Simulation summary

gas-phase reaction SiCl2(NMe2)2 → SiCl(NMe2)2 + Cl; a collision-limit estimate on PBE0-D3(BJ) (remark: not checked against measurements); upper-limit estimate of log10(k∞ / s⁻¹) at T = 200 °C: -34.0; upper-limit estimate of log10(k∞ / s⁻¹) at T = 300 °C: -25.0; upper-limit estimate of log10(k∞ / s⁻¹) at T = 400 °C: -18.7
the gas-phase reaction ZnH(NMe2) → ZnH + NMe2; a collision-limit estimate on PBE0-D3(BJ) (remark: not checked against measurements); upper-limit estimate of log10(k∞ / s⁻¹) at T = 200 °C: -12.1; upper-limit estimate of log10(k∞ / s⁻¹) at T = 300 °C: -6.9; upper-limit estimate of log10(k∞ / s⁻¹) at T = 400 °C: -3.2
gas-phase reaction Ca(allyl)2 → Ca(allyl) + allyl; a collision-limit estimate on ωB97M-V//PBE0-D3(BJ) (remark: not checked against measurements); upper-limit estimate of log10(k∞ / s⁻¹) at T = 200 °C: -9.7; upper-limit estimate of log10(k∞ / s⁻¹) at T = 300 °C: -4.7; upper-limit estimate of log10(k∞ / s⁻¹) at T = 400 °C: -1.2
gas-phase reaction CuCp(CNMe) → CuCp + CNMe, CNMe: methyl isocyanide; a collision-limit estimate on PBE0-D3(BJ) (remark: not checked against measurements); upper-limit estimate of log10(k∞ / s⁻¹) at T = 200 °C: -7.5; upper-limit estimate of log10(k∞ / s⁻¹) at T = 300 °C: -3.2; upper-limit estimate of log10(k∞ / s⁻¹) at T = 400 °C: -0.2
the gas-phase reaction TiI(OMe)3 → Ti(OMe)3 + I; a collision-limit estimate on ωB97M(2)//PBE0-D3(BJ) (remark: not checked against measurements); upper-limit estimate of log10(k∞ / s⁻¹) at T = 200 °C: -12.8; upper-limit estimate of log10(k∞ / s⁻¹) at T = 300 °C: -7.3; upper-limit estimate of log10(k∞ / s⁻¹) at T = 400 °C: -3.4
gas-phase reaction [La(NHtBu)3]2 → 2 La(NHtBu)3; a collision-limit estimate on ωB97M(2)//PBE0-D3(BJ) (remark: not checked against measurements); upper-limit estimate of log10(k∞ / s⁻¹) at T = 200 °C: -4.6; upper-limit estimate of log10(k∞ / s⁻¹) at T = 300 °C: -0.3; upper-limit estimate of log10(k∞ / s⁻¹) at T = 400 °C: 2.7
the gas-phase reaction S(NMe2) → S + NMe2; a collision-limit estimate on ωB97M(2)//PBE0-D3(BJ) (remark: not checked against measurements); upper-limit estimate of log10(k∞ / s⁻¹) at T = 200 °C: -18.0; upper-limit estimate of log10(k∞ / s⁻¹) at T = 300 °C: -11.9; upper-limit estimate of log10(k∞ / s⁻¹) at T = 400 °C: -7.6
gas-phase reaction GaCl(NMe2)2 → Ga(NMe2)2 + Cl; a collision-limit estimate on ωB97M(2)//PBE0-D3(BJ) (remark: not checked against measurements); upper-limit estimate of log10(k∞ / s⁻¹) at T = 200 °C: -32.0; upper-limit estimate of log10(k∞ / s⁻¹) at T = 300 °C: -23.5; upper-limit estimate of log10(k∞ / s⁻¹) at T = 400 °C: -17.4
gas-phase reaction [AlH2Cl]2 → 2 AlH2Cl; a collision-limit estimate on PBE0-D3(BJ) (remark: not checked against measurements); upper-limit estimate of log10(k∞ / s⁻¹) at T = 200 °C: 2.7; upper-limit estimate of log10(k∞ / s⁻¹) at T = 300 °C: 5.2; upper-limit estimate of log10(k∞ / s⁻¹) at T = 400 °C: 7.0
the gas-phase reaction NbCl4(OMe) → NbCl4 + OMe; a collision-limit estimate on ωB97M(2)//PBE0-D3(BJ) (remark: not checked against measurements); upper-limit estimate of log10(k∞ / s⁻¹) at T = 200 °C: -17.4; upper-limit estimate of log10(k∞ / s⁻¹) at T = 300 °C: -11.1; upper-limit estimate of log10(k∞ / s⁻¹) at T = 400 °C: -6.7
gas-phase reaction Ca(dmamp)2 → Ca(dmamp) + dmamp, dmamp: 1-dimethylamino-2-methyl-2-propoxo; a collision-limit estimate on CCSD(T)//PBE0-D3(BJ) (remark: not checked against measurements; the program warned about an electronic state); upper-limit estimate of log10(k∞ / s⁻¹) at T = 200 °C: -32.0; upper-limit estimate of log10(k∞ / s⁻¹) at T = 300 °C: -22.8; upper-limit estimate of log10(k∞ / s⁻¹) at T = 400 °C: -16.3
the gas-phase reaction TiF2(OH)2 → TiF(OH)2 + F; a collision-limit estimate on ωB97M(2)//PBE0-D3(BJ) (remark: not checked against measurements); upper-limit estimate of log10(k∞ / s⁻¹) at T = 200 °C: -44.2; upper-limit estimate of log10(k∞ / s⁻¹) at T = 300 °C: -33.6; upper-limit estimate of log10(k∞ / s⁻¹) at T = 400 °C: -26.1
gas-phase reaction TaCl4(NH2) → TaCl4 + NH2; a collision-limit estimate on ωB97M-V//PBE0-D3(BJ) (remark: not checked against measurements); upper-limit estimate of log10(k∞ / s⁻¹) at T = 200 °C: -19.4; upper-limit estimate of log10(k∞ / s⁻¹) at T = 300 °C: -12.8; upper-limit estimate of log10(k∞ / s⁻¹) at T = 400 °C: -8.2
gas-phase reaction Co(dmp)3 → Co(dmp)2 + dmp, dmp: 3-dimethylaminopropyl; a collision-limit estimate on ωB97M-V//PBE0-D3(BJ) (remark: not checked against measurements; a ground state's spin is unsure); upper-limit estimate of log10(k∞ / s⁻¹) at T = 200 °C: 9.5; upper-limit estimate of log10(k∞ / s⁻¹) at T = 300 °C: 11.7
gas-phase reaction NbF5(SMe2) → NbF5 + Me2S; a collision-limit estimate on r2SCAN-D4//PBE0-D3(BJ) (remark: not checked against measurements); upper-limit estimate of log10(k∞ / s⁻¹) at T = 200 °C: 8.3; upper-limit estimate of log10(k∞ / s⁻¹) at T = 300 °C: 10.0; upper-limit estimate of log10(k∞ / s⁻¹) at T = 400 °C: 11.1
the gas-phase reaction AsH2Ph → AsH2 + Ph; a collision-limit estimate on ωB97M-V//PBE0-D3(BJ) (remark: not checked against measurements); upper-limit estimate of log10(k∞ / s⁻¹) at T = 200 °C: -15.3; upper-limit estimate of log10(k∞ / s⁻¹) at T = 300 °C: -9.4; upper-limit estimate of log10(k∞ / s⁻¹) at T = 400 °C: -5.3
the gas-phase reaction NbF4(NMe2) → NbF4 + NMe2; a collision-limit estimate on PBE0-D3(BJ) (remark: not checked against measurements); upper-limit estimate of log10(k∞ / s⁻¹) at T = 200 °C: -12.5; upper-limit estimate of log10(k∞ / s⁻¹) at T = 300 °C: -6.9; upper-limit estimate of log10(k∞ / s⁻¹) at T = 400 °C: -3.0
the gas-phase reaction Sc(NHMe)3 → Sc(NHMe)2 + NHMe; a collision-limit estimate on ωB97M-V//PBE0-D3(BJ) (remark: not checked against measurements); upper-limit estimate of log10(k∞ / s⁻¹) at T = 200 °C: -24.2; upper-limit estimate of log10(k∞ / s⁻¹) at T = 300 °C: -16.7; upper-limit estimate of log10(k∞ / s⁻¹) at T = 400 °C: -11.4
gas-phase reaction SnMe3(SiH3) → SnMe2(SiH3) + Me; a collision-limit estimate on ωB97M(2)//PBE0-D3(BJ) (remark: not checked against measurements); upper-limit estimate of log10(k∞ / s⁻¹) at T = 200 °C: -13.3; upper-limit estimate of log10(k∞ / s⁻¹) at T = 300 °C: -7.7; upper-limit estimate of log10(k∞ / s⁻¹) at T = 400 °C: -3.8
gas-phase reaction Sc(NEtMe)3 → Sc(NEtMe)2 + NEtMe; a collision-limit estimate on r2SCAN-D4//PBE0-D3(BJ) (remark: not checked against measurements); upper-limit estimate of log10(k∞ / s⁻¹) at T = 200 °C: -16.9; upper-limit estimate of log10(k∞ / s⁻¹) at T = 300 °C: -10.4; upper-limit estimate of log10(k∞ / s⁻¹) at T = 400 °C: -5.8
gas-phase reaction Sn(NMe2)3(OiPr) → Sn(NMe2)2(OiPr) + NMe2; a collision-limit estimate on ωB97M(2)//PBE0-D3(BJ) (remark: not checked against measurements); upper-limit estimate of log10(k∞ / s⁻¹) at T = 200 °C: -7.0; upper-limit estimate of log10(k∞ / s⁻¹) at T = 300 °C: -2.2; upper-limit estimate of log10(k∞ / s⁻¹) at T = 400 °C: 1.1
gas-phase reaction Ta(NEt)Br3 → Ta(NEt)Br2 + Br; a collision-limit estimate on ωB97M(2)//PBE0-D3(BJ) (remark: not checked against measurements); upper-limit estimate of log10(k∞ / s⁻¹) at T = 200 °C: -28.0; upper-limit estimate of log10(k∞ / s⁻¹) at T = 300 °C: -20.1; upper-limit estimate of log10(k∞ / s⁻¹) at T = 400 °C: -14.5
gas-phase reaction BiFCl2 → BiCl2 + F; a collision-limit estimate on CCSD(T)//PBE0-D3(BJ) (remark: not checked against measurements); upper-limit estimate of log10(k∞ / s⁻¹) at T = 200 °C: -27.0; upper-limit estimate of log10(k∞ / s⁻¹) at T = 300 °C: -19.4; upper-limit estimate of log10(k∞ / s⁻¹) at T = 400 °C: -14.0
the gas-phase reaction WCl5(OH) → WCl4(OH) + Cl; a collision-limit estimate on ωB97M-V//PBE0-D3(BJ) (remark: not checked against measurements); upper-limit estimate of log10(k∞ / s⁻¹) at T = 200 °C: -3.1; upper-limit estimate of log10(k∞ / s⁻¹) at T = 300 °C: 0.4; upper-limit estimate of log10(k∞ / s⁻¹) at T = 400 °C: 2.9